PdPtS₄ (P2₁/c), I(S) center (next to 2 Pd and 1 S), 12.5% I substitution by rVV10 -> theoretical gap between filled and empty levels 0.000 eV